[r2SCAN+rVV10] Mo3Te5 [P-1] (remark: the magnetic order is undecided): magnetic moment = 0.0 μB/atom
[DFT-PBEsol] La9Co2Bi9 [I4/mmm]: formation enthalpy = -0.8 eV atom⁻¹
[r2SCAN+U] Ba2ZnCoO4 [P3121]: crystallographic density D_x = 5.71 g/cm3
[DFT (r2SCAN)] BaTi3Ga5 [P6_3/mmc] (remark: the magnetic order is undecided): max. atomic moment = 0.93 Bohr magnetons, μ_0M_s = 0.00 T, magnitude of the spin polarisation P at the Fermi energy = 0.00 %, magnetic energy difference ΔE = E_other − E_FM (lowest-energy other order) = -5 meV per magnetic atom
[DFT (r2SCAN)] Cr2Te3(11-20) surface [P-31c]: surface energy γ = 0.6 J m-2
[r2SCAN+D4] 1T-SiTe2: modulus of rigidity = 11 GPa, Young's modulus = 30 GPa
[hybrid DFT (HSE06)] KAgFe2S4 [Pc]: computed min. direct gap = 2.11 eV
[DFT (r2SCAN)] NiAl3SiN5 [P21]: volume = 10 Å3/atom
[r2SCAN+U] VB2O4 [P2_1]: modulus of rigidity = 131 GPa, Young's modulus = 319 GPa
[hybrid DFT (HSE06)] Ag2W6O19 [Cmc2_1]: computed E_gap = 3.0 eV
[r2SCAN+U] BaFe3AsO7 [R-3m]: energy gain of the lowest magnetic state found (collinear or noncollinear) over the trial's own order = 20.0 meV per magnetic atom, frozen-geometry noncollinear (NCL) energy gain = 24.5 meV per magnetic atom, relative spin angle θ for the closest neighbors that are not collinear = 120 degrees, noncollinear (NCL) energy gain ΔE vs. the lowest collinear (CL) state = 20.0 meV per magnetic atom, noncoplanar energy gain ΔE vs. the lowest collinear or coplanar spin arrangement = 0.0 meV per magnetic atom, energy of the FM state above the lowest magnetic order (collinear or noncollinear) = 221 meV per magnetic atom
[DFT (r2SCAN)] Sc6MnNi [P-4]: max. atomic moment = 3.71 Bohr magnetons, μ_0M_s = 0.00 T, magnitude of the spin polarisation P at the Fermi energy = 0.00 %, magnetic energy difference ΔE = E_other − E_FM (lowest-energy other order) = -8 meV per magnetic atom